Computed values

Cd2AsBr [I-42d] | r2SCAN+rVV10 | density-of-states mass of the electrons: 0.11 mₑ | density-of-states mass of the holes: 3.25 mₑ | electrons' least distance to the next band, among the states near their edge: 2.07 eV | electron mass in the lightest direction: 0.12 mₑ | electron mass in the heaviest direction: 0.12 mₑ | distance from the electrons' edge to the other spin's: 0.00 eV
ordered CdSb0.5As1.5 [C2] | r2SCAN+rVV10 | density: 6.02 g/cm³ | energy above competing phases: 12 meV/atom | cohesive energy: 2.54 eV/atom
Sn4BiPTe4 [R3m], (10-14) surface | r²SCAN | surface energy: 0.27 J/m2
Mg2Ba3As2F4 [I4/mmm], (105) surface | r²SCAN | surface energy: 0.50 J/m2
LiMoO2 [P-1] | derived from AMSET without the carriers' screening of phonons (r2SCAN's bands fitted to HSE06's, with spin-orbit coupling), and from the phonons' Boltzmann equation (r2SCAN) | peak figure of merit with electrons at 900 K for the lattice scaled from 300 K: 0.38
2H-molybdenum ditelluride | G₀W₀@r2SCAN (with r2SCAN's spin-orbit coupling added) | computed least direct gap by G0W0 with spin-orbit coupling: 1.20 eV | computed excess of the least direct gap over the band gap by G0W0 with spin-orbit coupling: 0.13 eV
Ba4SrCo2N4 [P4/ncc], temperature: 300 | Boltzmann equation in PET-OMat, on a structure that the potential relaxed and DFT didn't | share of the lattice thermal conductivity that is tunnelling between modes at 300 K by the Boltzmann equation in a learned potential: 27.30 % | share of the heat-carrying phonons' scattering that is by four-phonon collisions at 300 K by the Boltzmann equation in a learned potential: 10.9 % | free path beyond which half of the heat is carried at 300 K by the Boltzmann equation in a learned potential: 15.7 nm | lattice thermal conductivity along a at 300 K by the Boltzmann equation in a learned potential: 1.00 W/(m K) | lattice thermal conductivity along b at 300 K by the Boltzmann equation in a learned potential: 1.00 W/(m K) | lattice thermal conductivity along c at 300 K by the Boltzmann equation in a learned potential: 1.09 W/(m K)
AgCu2TaTe4 [P-42m], (001) surface | r2SCAN+rVV10 | ionization energy: 4.45 eV
ordered In0.25Al0.75N [Pmn2_1] | HSE06 | computed band gap: 3.98 eV
IrMo5B6 [Amm2], no spin | r²SCAN | computed band gap: 0.00 eV
tungsten ditelluride [R-3m] | r2SCAN+rVV10 | formation energy: -0.08 eV/atom; vs lab value: WTe2 (Pmn21): formation enthalpy = -38 kJ/mol (single crystal, 298.15 K, fluorine combustion calorimetry)
SnSc3B [Pm-3m] | r2SCAN, harmonic | lowest optical phonon at Γ (negative if imaginary) by r2SCAN: 126 cm⁻¹ | highest phonon at Γ without the LO shift by r2SCAN: 485 cm⁻¹ | lowest phonon among the waves that double the cell (negative if imaginary) by r2SCAN: 79 cm⁻¹ | most imaginary phonon (negative, or 0 if there is none) by r2SCAN: 0 cm⁻¹ | top of the phonon spectrum by r2SCAN: 580 cm⁻¹ | mean phonon frequency by r2SCAN: 246 cm⁻¹
Os12GeSi11 [P3] | r²SCAN | formation energy: -0.33 eV/atom
Cs2Nd2(SeO3)(TeO3)I4 [P21/m], temperature: 300 | r²SCAN | lattice thermal conductivity along c at 300 K by the Boltzmann equation in r2SCAN: 0.23 W/(m K)
GaCrB2O6 [R-3], temperature: 300 | HSE06 | share of the heat-carrying phonons' scattering that is by four-phonon collisions at 300 K by the Boltzmann equation in HSE06: 2.7 % | free path beyond which half of the heat is carried at 300 K by the Boltzmann equation in HSE06: 64.4 nm | rise in the lattice thermal conductivity in HSE06 at 300 K with one isotope of each element: 2.0 %
TaTi7 [P-6m2] | r²SCAN | density: 6.14 g/cm³ | energy above competing phases: 58 meV/atom | cohesive energy: 5.04 eV/atom | states at Fermi level: 1.20 per eV per atom
MgAs2O6 [P-31m] | r2SCAN, at 300 K with vibrations | volume at 300 K with vibrations by r2SCAN: 10.09 Å³ per atom
AlSi3C3N [P3m1], (0001) surface | r²SCAN (remark: may be polar) | surface energy: 3.77 J/m2
Al3IrHf2 [P6_3/mmc], (10-10) surface | r²SCAN | surface energy: 1.80 J/m2
TlSb2O6 [P-31m] | r2SCAN+rVV10 | volume: 13.9 Å³/atom
silicon [Imma] | r²SCAN | formation energy: 0.04 eV/atom
copper metasilicate [Pnma] | r2SCAN+U | shear modulus: 69 GPa | Young's modulus: 181 GPa
MoGaF6 [R-3], temperature: 300 | Boltzmann equation in r2SCAN+U+rVV10 | mean width of the phonons, as a share of their frequency, at 300 K by the Boltzmann equation in r2SCAN+U: 2.03 % | share of the lattice thermal conductivity that is tunnelling between modes at 300 K by the Boltzmann equation in r2SCAN+U: 2.93 %
Al2AgLiNa4F12 [R3], (0001) surface | r²SCAN | surface energy: 0.41 J/m2